| Crystal | Space group | Functional | Result |
|---|---|---|---|
| Mg<sub>2</sub>CoSn intermetallic | P6<sub>3</sub>/mmc, No. 194 | DFT-r2SCAN | ΔH<sub>f</sub> -0.03 eV atom⁻¹ |
| HfIr4Zn2Sn | P4/mmm | DFT-r2SCAN | optical dielectric constant (real part, 633 nm) 4.2; ε″(633 nm) 19 |
| K2LaPrO4 | P2/m | DFT-r2SCAN | Pr–O nearest-neighbor distance 2.44 angstrom; La–O nearest-neighbor distance 2.45 angstrom; K–O nearest-neighbor distance 2.85 angstrom |
| Rb2BaThSe4 | P2/m | r²SCAN+rVV10 | conduction-band effective mass 0.77 mₑ |
| Nb6V2W | P-1 | DFT-r2SCAN | density of states at the Fermi level with spin-orbit coupling 0.94 per eV per atom; cohesive energy E<sub>c</sub> including the spin-orbit interaction 6.08 eV atom⁻¹ |
| Sc<sub>3</sub>VO (scandium vanadium oxide) | P4/mmm, No. 123 | DFT-r2SCAN | O quadrupolar coupling magnitude 1.69 MHz; highest zero-field quadrupole resonance frequency of the O nuclei 0.508 MHz |
| Ti<sub>3</sub>PSe<sub>3</sub> | I4<sub>1</sub>32, No. 214 | DFT-r2SCAN | imaginary part of the dielectric constant due to interband transitions at 3 eV 9.3; imaginary part of the dielectric constant due to interband transitions at 5 eV 7.9 |
| Y5InGa2 | I4/mcm | DFT-r2SCAN | calculated band gap 0.00 eV |
| potassium Kurrol's salt (KPO<sub>3</sub>) | P2<sub>1</sub>/c, No. 14 | DFT-r2SCAN | calculated minimum direct energy gap 5.88 eV |
| CaHfCl<sub>6</sub> (calcium hafnium chloride) | P-31c, No. 163 | r²SCAN+rVV10 | 5d orbital population per Hf atom (occupied states) 2.4; 3p orbital population per Cl atom (occupied states) 5.5; DOS-weighted average of E − E<sub>VBM</sub> over occupied Cl 3p states -1.31 eV |
| Ca<sub>2</sub>ZnO<sub>3</sub> (calcium zinc oxide) | Cmc2<sub>1</sub>, No. 36 | DFT-HSE06 | calculated band gap 4.07 eV |
| YCuGa | C2/m | DFT-r2SCAN | ρλ along the worst axis 24.1 ×10⁻¹⁶ Ω m² |
| Cu<sub>8</sub>O<sub>7</sub> (copper oxide) | I-4m2, No. 119 | DFT-r2SCAN | elastic modulus c<sub>11</sub> 211 GPa; elastic modulus c<sub>12</sub> 58.8 GPa; elastic modulus c<sub>13</sub> 109 GPa; elastic modulus c<sub>33</sub> 305 GPa; elastic modulus c<sub>44</sub> 10.0 GPa; elastic modulus c<sub>66</sub> 4.7 GPa |
| Tl<sub>2</sub>PbCuF<sub>6</sub> (thallium lead copper fluoride) | P-1, No. 2 | r²SCAN+U | calculated minimum direct energy gap 2.48 eV; calculated E<sub>g</sub>^SOC 2.41 eV |
| TlBiHgCl6 | P-31c | r²SCAN+rVV10 | electric field gradient V<sub>zz</sub> at Cl -9.58 ×10²¹ V/m²; EFG asymmetry parameter η at the Cl site 0.35; Cl quadrupolar coupling magnitude 18.9 MHz; highest zero-field quadrupole resonance frequency of the Cl nuclei 9.66 MHz |
| Cs<sub>3</sub>PbHg<sub>2</sub>Cl<sub>9</sub> (cesium lead mercury chloride) | P-3m1, No. 164 | r²SCAN+rVV10 | Hg–Cl nearest-neighbor distance 2.64 angstrom; Pb–Cl nearest-neighbor distance 2.79 angstrom; Cs–Cl nearest-neighbor distance 3.77 angstrom |